First-principles data

formula  space group  theory  result
MgY2ZnCd3  Cm  r2SCAN meta-GGA  mass density 6.201 g cm⁻³; mean nearest-neighbour (NN) spacing 2.825 angstrom; cell length a 10.75 angstrom; lattice parameter b 4.730 angstrom; unit cell dimension c 6.727 angstrom; β angle of the conventional unit cell 108.8 degrees
Fe6GaGe  Fm-3m  r2SCAN meta-GGA  mass density 8.168 g cm⁻³; mean nearest-neighbour (NN) spacing 2.579 angstrom; cell length a 7.295 angstrom; average bond length from Ge to its 12 closest atoms 2.579 angstrom; average bond length from Ga to its 12 closest atoms 2.579 angstrom
Ca2HfO4  #55  r2SCAN meta-GGA  mass density 5.838 g cm⁻³; cell length a 5.719 angstrom; lattice parameter b 9.847 angstrom; unit cell dimension c 3.260 angstrom; average bond length from Hf to its 6 closest atoms 2.101 angstrom
CoPd3  P63/mmc  DFT (PBEsol)  mass density 11.43 g cm⁻³; mean nearest-neighbour (NN) spacing 2.650 angstrom; cell length a 5.382 angstrom; unit cell dimension c 4.382 angstrom; average bond length from Co to its 12 closest atoms 2.681 angstrom; average bond length from Pd to its 12 closest atoms 2.691 angstrom